Within PBEsol, AuCuIn8 in C222 (-4.5% biaxial strain in the (001) plane) is found to have a longest distance from Cu to its first shell of neighbours of 2.749 Å and a strain normal to the (001) plane of 6.329 %. VTiO4 in Cmmm (+2.4% isotropic strain within the (100) plane) was studied in PET-OMat-S (machine-learned potential), where its energy relative to the unstrained cell equals 19.45 meV/atom and its mean in-plane stress, positive in tension equals 11.72 GPa. Within r²SCAN+SOC, PbCaLi in P-6m2 is found to have a density of states within about 0.2 eV of the Fermi level of 0.339 states/eV per atom. MoNbSe2Te2 in P-6m2 (P = 4.5 GPa) was studied in PBE+D3(BJ) (remark: doubtful: the average over energy may be far from the value at the Fermi level itself, and can even change the other way), where its density of states within about 0.2 eV of the Fermi level equals 0.789 states/eV per atom. Within PBE, SiC in P3m1 (+1% uniaxial strain along [0001]) is found to have an electron effective mass of 0.35 electron masses. Experiment gives unstrained SiC (α, wurtzite, P63mc) an electron mass of 0.6 m_e. Within PET-MAD-S 1.6+D3(BJ) (machine-learned potential), Mg2C in Fm-3m (-3.6% uniaxial strain along [001]) is found to have a volume of 12.7 Å³ per atom. Within PBEsol, Al2Ga2P3As in Amm2 ([001], [010] shear strain component = +3.6%) is found to have a lowest optical phonon at the zone centre (negative if imaginary) of 65.96 cm⁻¹. Within PBE, GaInSc2N4 in I4/mmm (+3% isotropic strain within the (001) plane) is found to have a strain normal to the (001) plane of -2.319 %. Within r2SCAN, AlB5N4P2 in Cm is found to have a calculated smallest direct gap of 0.967 eV. ordered SnS0.5Se1.5 in P3m1 was studied in LDA (remark: doubtful: it includes the strain energy of another functional's geometry), where its formation energy equals -0.16 eV per atom. Within LDA, Nb2ZrSnS8 in P3m1 (remark: doubtful: it includes the strain energy of another functional's geometry) is found to have a formation energy of -1.21 eV per atom. Within HSE06@PBE, AlInS3 in P63/mmc is found to have a calculated smallest direct gap of 2.213 eV. Within PBE, Mn3GeO4 in Cm is found to have a density of states within about 0.2 eV of the Fermi level of 0.366 states/eV per atom, a spin polarisation near the Fermi level of -3.33 % and a largest spin moment on one atom of 4.594 μB. MoWO2S2 in P-6m2 (P = 4 GPa) was studied in PBE, where its calculated band gap equals 0.00 eV. Within PBE, NiPdGeSi in Pmn21 (+1% isotropic strain within the (100) plane) is found to have a longest distance from Pd to its first shell of neighbours of 2.846 Å and a strain normal to the (100) plane of -1.677 %. Within PBEsol, Al2GaIn2As5 in R3m is found to have a lattice constant a of 4.125 Å, a lattice constant c of 50.63 Å, a density of 4.861 g/cm³ and a mean distance to the nearest neighbour of 2.486 Å. ordered ZnS0.5Te0.5 in P3m1 (ordered P3m1 structure with 12% unlike-atom pairs) was studied in PET-MAD-S 1.6 (machine-learned potential), where its energy relative to the P3m1 order with 25% unlike pairs equals -3.104 meV/atom. HMnSe2 in Cmcm was studied in PBEsol, where its density of states within about 0.2 eV of the Fermi level equals 0.544 states/eV per atom, its spin polarisation near the Fermi level equals -29.66 % and its largest spin moment on one atom equals 3.082 μB. Within LDA, tantalum carbide in P-62m is found to have a density of states within about 0.2 eV of the Fermi level of 0.622 states/eV per atom, a shear modulus (Hill average) of 67.78 GPa, a Young's modulus (Hill average) of 188.6 GPa, an elastic constant C11 of 311.2 GPa, an elastic constant C12 of 270.8 GPa and an elastic constant C13 of 233.7 GPa. Experiment gives TaC (Fm-3m) a shear modulus of 221 GPa and a Young's modulus of 560 GPa. Within LAK, Ruddlesden-Popper MoSr2O4 is found to have a density of states within about 0.2 eV of the Fermi level of 0.328 states/eV per atom. Within r2SCAN, NiPtSi4 in R-3m (P = 2.5 GPa) is found to have a density of states within about 0.2 eV of the Fermi level of 0.297 states/eV per atom. Ni3Ru3WTi in Pmm2 (+3% isotropic strain within the (100) plane) was studied in PET-OMat-S (machine-learned potential), where its volume equals 13.4 Å³ per atom. Within PBE, Mg2SnSiN4 in I-4 (-0.75% biaxial strain in the (100) plane) is found to have an energy relative to the unstrained cell of 1.006 meV/atom and a mean in-plane stress, positive in tension of -1.649 GPa. Within PBEsol, Zn4CdAu2Co in R-3m is found to have a density of states within about 0.2 eV of the Fermi level of 0.390 states/eV per atom, a spin polarisation near the Fermi level of -16.73 % and a largest spin moment on one atom of 0.835 μB.